{"compound": "GaInO4Zn", "space_group": "P2/m, #10", "system": "Fe(Ga), Ga and Zn ordered in rows, charge +1, spin 2, about Cs symmetry, nucleus: Ga with 5 O at 1.87 to 2.15 Å, 3.32 Å from the atom with the most spin, mean of 2 alike", "method": "r2SCAN on HSE06 geometries", "Voronoi spin population of the atom [electrons]": 0.006}
{"compound": "methylated amorphous SiO2 (a model of SiOCH), with 2.8 Si-CH3 and 1.4 OH per nm²", "system": "reaction O-H* + Ru(cymene)(chd) → O-Ru(cymene)(chd·H)* (Ru(cymene)(chd) = (1,3-cyclohexadiene)(p-cymene)ruthenium) at a full inhibitor layer of bis(dimethylamino)dimethylsilane (bound by SiMe2(NMe2)2 + H* → SiC4H12N* + C2H7N; 0.7 per nm²), 1.45 nm² cell, gas at 10 Pa", "method": "transition-state theory on ωB97M-V//r2SCAN+rVV10", "remark": "not checked against measurements; from a constrained structure, not a true saddle; one patch of a glass that a learned potential made; the product can fall back, so it assumes a further step that takes 1 s; the slab may have a lower form; with estimated vibrations", "log10 of the net rate per site in s⁻¹ at 150 °C, ignoring competing reactions": -16.6, "log10 of the net rate per site in s⁻¹ at 250 °C, ignoring competing reactions": -14.1, "log10 of the net rate per site in s⁻¹ at 350 °C, ignoring competing reactions": -12.6}
{"compound": "clean Ru(0001)", "system": "reaction TiCl4 → TiCl3* + Cl* at a full inhibitor layer of aniline (bound by aniline → C6H6N* + ½ H2; 1.9 per nm²), less one molecule per cell,, in-plane cell area 1.57 nm²", "method": "rev-vdW-DF2//r2SCAN+rVV10", "remark": "not checked against measurements; other bonds change too", "final-state energy with products adsorbed, relative to reactants at infinite separation [eV]": -3.11}
{"compound": "hydroxylated monoclinic HfO2 (-111) facet with 2.3 terminal OH and 2.3 μ-OH groups per nm²", "system": "F atom (in CHF; bonded to C) of reacted CF2 (split into CHF (with H from the slab, on O) and F (on Hf)), surface coverage 0.76 nm⁻²", "method": "r2SCAN on r2SCAN+rVV10 geometries", "remark": "other products may be lower; less sure, as electrons probably drifted into a level that the hole pulls down", "final-state partial charge on F from Bader analysis, including the charge of the core hole [e]": 0.07, "increase in the adsorbate's Bader electron population with the core hole (an overestimate of the charge transfer)": 0.35}